DFT results

[HISS] a Ga vacancy near the interface of SiO2 on GaN(1-100), 4.3 Å into the GaN from interface 2, at a site bonded to 4 N (remark: one site in one model; shallow levels aren't counted; the defect moves or rebonds away from this site): preferred charge state in the p-type limit (Fermi level at the GaN VBM) = 4 e, stable defect charge state at EF = EC of GaN = -3 e
[HISS] an N dangling bond (backed by two Si and one Ga) near the interface of Si3N4 on the polar faces of GaN, 1.4 Å into the amorphous Si3N4 from interface 1, the Ga face, (0001), of GaN against Si3N4 (remark: one site in one model; shallow levels aren't counted; the carrier is trapped on other atoms nearby): preferred charge state in the p-type limit (Fermi level at the GaN VBM) = 0.00 e, stable defect charge state at EF = EC of GaN = -1 e
[DFT (r2SCAN)] near-interface V_O–N defect in the Al₂SiO₅/GaN(0001) stack, 0.8 Å into the amorphous Al2SiO5 from interface 1, the Ga face, (0001), of GaN against Al2SiO5 (remark: one site in one model; shallow levels aren't counted): preferred charge state in the p-type limit (Fermi level at the GaN VBM) = 2 e, stable defect charge state at EF = EC of GaN = -1 e
[DFT (r2SCAN)] Al₂O₃/GaN(0001) with C_Ga near the interface, 3.3 Å into the GaN from interface 1, the Ga face, (0001), of GaN against Al2O3 (remark: one site in one model; shallow levels aren't counted; includes a wider rearrangement of the stack): preferred charge state in the p-type limit (Fermi level at the GaN VBM) = 4 e, stable defect charge state at EF = EC of GaN = 1 e
[HISS] gallium vacancy in the vicinity of the interface between a pseudomorphic Al₀.₂₅Ga₀.₇₅N layer and GaN(0001), 1.6 Å into the Al0.25Ga0.75N from interface 1, the Ga face, (0001), of GaN against Al0.25Ga0.75N, at a site bonded to 4 N (remark: one site in one model; shallow levels aren't counted; the defect moves or rebonds away from this site; a broken-symmetry spin state): preferred charge state in the p-type limit (Fermi level at the GaN VBM) = 4 e, stable defect charge state at EF = EC of GaN = -3 e
[DFT (r2SCAN)] gallium vacancy in the vicinity of the interface between a pseudomorphic Al₀.₅Ga₀.₅N layer and GaN(0001), 1.6 Å into the Al0.5Ga0.5N from interface 1, the Ga face, (0001), of GaN against Al0.5Ga0.5N, at a site bonded to 4 N (remark: one site in one model; shallow levels aren't counted): preferred charge state in the p-type limit (Fermi level at the GaN VBM) = 0.00 e, stable defect charge state at EF = EC of GaN = -3 e